DFT results

Calculations on a half-Heusler GaLiSi(210) slab with r2SCAN yield an ionization potential (IP) of 3.74 eV. Calculations on a monoclinic FeGe(110) slab with r2SCAN yield a work function Φ of 4.77 eV. With r2SCAN+rVV10, we obtain for elpasolite LaLiCs2Br6 (space group Fm-3m) an average volume per atom of 35.0 Å³ per atom. Calculations on Cu2MgSiS4 (space group I-42m) with r2SCAN+rVV10 yield a ρ of 3.48 g cm⁻³ and a cohesive energy Ec of 4.24 eV/atom. When Cu2MgSiS4 (orthorhombic, Pmn21) is measured, the density is 3.392 g/cm³ (from X-ray cell). Calculations on rhombohedral K3B6O10Br (space group R3m) with r2SCAN+rVV10 yield a shear modulus G of 38 GPa and a modulus of elasticity in tension of 93 GPa. With r2SCAN, we obtain for tetragonal Zn5Fe4 (space group I4/mmm) a bulk modulus B0 of 126 GPa. With r2SCAN+rVV10, we obtain for an orthorhombic Sb2S3(100) slab a γ_surf of 0.23 J m⁻². With the RPA on formation and cohesion (on r2SCAN's orbitals), we obtain for tetragonal BeOs3Ti4 (space group P4/mmm) a RPA cohesive energy of 6.53 eV/atom. Calculations on orthorhombic CaLiAsO4 (space group Cmcm) with HSE06 yield a computed Eg of 5.60 eV. Calculations on the (100) surface of CaFe4B4 (space group P42/n) with r2SCAN yield a γ_surf of 2.00 J m⁻². With r2SCAN, we obtain for an orthorhombic Fe3B(010) slab (space group Pnma) a γ_surf of 2.83 J m⁻². With r2SCAN, we obtain for a τ7-Al3Fe2Si3(100) slab (ISPIN = 1) a γ_surf of 1.61 J m⁻². With r2SCAN+rVV10, we obtain for beta-ScO2H a ρ of 3.45 g cm⁻³, a formation energy with respect to competing phases of 8 meV atom⁻¹ and a cohesive energy Ec of 5.92 eV/atom. Experimentally, ScO2H (orthorhombic, Cmcm) has a density of 3020 kg/m³. Calculations on the (100) surface of Mg3Cu3Ga8 (space group Immm) with r2SCAN yield a γ_surf of 0.92 J m⁻². Calculations on tetragonal Gd2Ce8O19 (space group P-4m2) with a test of r2SCAN+U's magnetic order (no splitting calculated) (remark: not an altermagnet) yield a HSE06 mean altermagnetic band splitting of 0.000 eV. With r2SCAN+rVV10, we obtain for tetragonal InNi2Y2 (space group P4/mbm) a ρ of 6.93 g cm⁻³, a formation energy with respect to competing phases of 32 meV atom⁻¹, a cohesive energy Ec of 4.72 eV/atom and a total density of states (TDOS) at EF of 0.62 per eV per atom.